1. Al6Te2Se3S in P3m1, +2% biaxial strain in the (0001) plane, other dimensions held: TM conduction-band effective mass 0.48 m_0
2. Y4RuNi3 in I4/mmm, I4/mmm order with 42% unlike pairs: WC (remark: doubtful: it includes the strain energy of another functional's geometry) energy relative to the P4/mmm ordering 8.262 meV/atom